DFT results

When H atom transfer from adsorbed CH2CC to the Si-terminated Mo5Si3(110) surface, leaving CHCC* is calculated with RPBE//rev-vdW-DF2, the activation barrier from the adsorbed reactant is 0.98 eV.